Calculated properties

Compound	Theory	Hole barrier from the film into the substrate [eV]	Electron barrier from the substrate into the film [eV]
Fm-3m SrF2(111) on P63/mmc CaIn2P2(0001)	r²SCAN+rVV10 with HSE06 band edges	-5.41	2.52